First-principles data

HSE06 on r²SCAN geometries gives an In atom (bonded to 6 O; 3.91 Å from the defect) at interstitial H (charge +1; as a hydroxyl; nearest metals Zn at 2.4 Å, In at 2.7 Å, Zn at 2.9 Å, Ga at 3.0 Å and Zn at 3.0 Å) in amorphous InGaZnO₄ quenched at 3 K/ps (remark: such values missed their lab check, which had only other elements; a learned potential made the glass; includes a lasting rearrangement of the glass) a ¹¹⁵In C_Q of -119 MHz. PBEsol + Landauer transport predicts that Co substituting for Ru at the Σ3 (111)[1-10] symmetric tilt grain boundary in CsCl-type RuAl (3.24 solute atoms per nm²) (remark: the same calculation in r2SCAN missed its lab check on pure metals' clean boundaries; the functionals differ widely on the added resistance; what a magnetic solute adds depends strongly on the functional; the functionals differ on the solute's moment; may not be converged; its magnetic state is unsure) has a specific resistance of the spin-up channel of 2.41 fΩ m² and a spin-down channel area-specific resistance of 2.41 fΩ m². r²SCAN-D4//ωB97X-D3(BJ) predicts that the gas-phase dissociative ionization e⁻ + TaFCl2 → TaFCl + Cl⁺ + 2 e⁻ (remark: not checked against measurements; a ground state's spin is unsure) has a thermochemical reaction threshold ΔE(0 K) of 17.98 eV. DFT (r2SCAN) gives a Ga atom (neighbours O at 1.80, 1.82, 1.85 and 1.90 Å; nearest metal Ga at 3.00 Å; 3.07 Å from the defect) at interstitial H (charge 0; as unbonded H; nearest metals Ga at 2.2 Å, Ga at 2.9 Å, Ga at 3.0 Å, Ga at 3.1 Å and Ga at 3.1 Å) in amorphous In-Ga-O with In:Ga = 1:5 (remark: a learned potential made the glass; this form is never the stable one in HSE06) an atomic s spin population ρs in the PAW sphere of -0.001 electrons, a p-projected spin density integrated over the atomic PAW sphere of -0.001 electrons and a d-projected spin population within the atomic PAW sphere of 0.000 electrons. ωB97M-V//ωB97X-D3(BJ) gives the gas-phase dissociation SnMe2I⁻ → SnMeI⁻ + CH3 (remark: not checked against measurements) a fragmentation energy at 0 K of 2.49 eV. r²SCAN + transition-state theory gives interstitial H in amorphous Ga-Zn oxide (Ga:Zn = 5:1) (174-atom sample no. 6) (remark: a learned potential made the glass; the activation energy is too high, to judge by measurements) a log10 of the effective defect diffusivity in cm²/s at 100 °C, Fermi level at the conduction band minimum, including trapping at charge -1 of -23.8, a log10 of the effective defect diffusivity in cm²/s at 200 °C, Fermi level at the conduction band minimum, including trapping at charge -1 of -18.9, a log10 of the effective defect diffusivity in cm²/s at 300 °C, Fermi level at the conduction band minimum, including trapping at charge -1 of -15.6 and a log10 of the effective defect diffusivity in cm²/s at 400 °C, Fermi level at the conduction band minimum, including trapping at charge -1 of -13.3. DFT (r2SCAN) gives one added water molecule (whole or as two hydroxyls) in amorphous In-Zn oxide (In:Zn = 1:3) (mean over sites beside voids, Fermi level at the conduction band minimum, against water vapour) (remark: a learned potential made the glass; not checked against measurements, and a related check on crystals missed; without dispersion; the sites that gave a value needn't be typical) a formation energy (charge 0, as a whole molecule) of -0.54 eV. r²SCAN+rVV10 gives Bi_Ga in free-standing monolayer GaS (remark: such values missed their lab check) a charge-state transition level (0/-) referenced to the VBM of 2.54 eV, a charge-state transition level (0/-) under the CBM of 0.27 eV, an ε(0/-1) − E_vac of -3.96 eV, a charge-state transition level (-/2-) referenced to the VBM of 3.25 eV, a charge-state transition level (-/2-) under the CBM of -0.44 eV and an ε(-1/-2) − E_vac of -3.25 eV.